## VPt$_{3}$ (0001) surface [P6$_{3}$/mmc, no. 194], film thickness 8.9 Å
AM05 results
electronic density of states near the Fermi level (within about 0.2 eV): 0.816 states/eV per atom
spin polarization near the Fermi level: 42.32 %
largest on-site spin moment: 1.366 Bohr magnetons

## MoCuAl$_{4}$ (101) surface [P4/mmm, no. 123], film thickness 10.1 Å
HISS results
electronic density of states near the Fermi level (within about 0.2 eV): 0.437 states/eV per atom

## Zr$_{8}$N$_{2}$O$_{3}$ (110) surface [C2/m, no. 12], film thickness 16.4 Å
HSE03 results
electronic density of states near the Fermi level (within about 0.2 eV): 0.453 states/eV per atom

## Cu$_{7}$Al$_{3}$ (100) surface [C2/m, no. 12], film thickness 19.2 Å
HSE06 hybrid DFT results
electronic density of states near the Fermi level (within about 0.2 eV): 0.235 states/eV per atom

## Pd$_{2}$AuSn$_{4}$ [R-3m, no. 166]
DFT (PBEsol) results
electronic density of states near the Fermi level (within about 0.2 eV): 0.342 states/eV per atom

## IrNi (10-10) surface [R-3m, no. 166], film thickness 4.6 Å
DFT (PBEsol) results
electronic density of states near the Fermi level (within about 0.2 eV): 2.013 states/eV per atom

## LaAu$_{2}$ZnGa$_{2}$ (11-20) surface [P-3m1, no. 164], film thickness 8.8 Å
HSE06 hybrid DFT results
electronic density of states near the Fermi level (within about 0.2 eV): 0.509 states/eV per atom

## LaCrAs$_{2}$, (11-20)-oriented slab, thickness ≈ 8 Å, indices referred to the ordered cell, Sm substituted for the outermost La
DFT (PBEsol) results
electronic density of states near the Fermi level (within about 0.2 eV): 1.485 states/eV per atom
spin polarization near the Fermi level: 78.69 %
largest on-site spin moment: 5.652 Bohr magnetons

## Ti$_{3}$TaIn$_{2}$ (110) surface [P4/mmm, no. 123], film thickness 4.6 Å
r2SCAN meta-GGA results
electronic density of states near the Fermi level (within about 0.2 eV): 1.391 states/eV per atom

## D022 TaNi$_{3}$ (100) surface [I4/mmm, no. 139], film thickness 7.2 Å
r2SCAN meta-GGA results
electronic density of states near the Fermi level (within about 0.2 eV): 0.953 states/eV per atom

## ZrAu$_{3}$ [Pmmn, no. 59]
DFT (PBEsol) results
electronic density of states near the Fermi level (within about 0.2 eV): 0.475 states/eV per atom

## LiRaAgAs$_{2}$ (100) surface [I-4m2, no. 119], film thickness 6.9 Å
HISS results
electronic density of states near the Fermi level (within about 0.2 eV): 0.157 states/eV per atom

## Sc3Pt3CuGe2 [P-62m], (10-10) surface, 5.7 Å film
HSE06 hybrid DFT results
electronic density of states near the Fermi level (within about 0.2 eV): 0.475 states/eV per atom

## RhNi$_{5}$Cu$_{6}$ (001) surface [P2/m, no. 10], film thickness 6.1 Å
r2SCAN meta-GGA results
electronic density of states near the Fermi level (within about 0.2 eV): 0.897 states/eV per atom
spin polarization near the Fermi level: -61.98 %
largest on-site spin moment: 0.767 Bohr magnetons

## VCo$_{2}$Ga$_{3}$ [P4/mmm, no. 123]
DFT (PBEsol) results
electronic density of states near the Fermi level (within about 0.2 eV): 0.633 states/eV per atom
G$_{Hill}$: 80.86 GPa
polycrystalline Young's modulus (Hill): 211.7 GPa
c$_{11}$: 274.3 GPa
c$_{12}$: 128.8 GPa
c$_{13}$: 160.3 GPa

## YNbSi (100) surface [P4/nmm, no. 129], film thickness 7.9 Å
r2SCAN+D3(BJ) results
electronic density of states near the Fermi level (within about 0.2 eV): 0.858 states/eV per atom